Computed values

Task: estimate the HSE06 hybrid DFT result for a P dopant on a S site (next to 2 Nb and 1 W) in a sheet of NbWSnS6 (1 in every 30 substituted).
Answer: average DOS within approximately ±0.4 eV of the Fermi level 0.209 states/eV per atom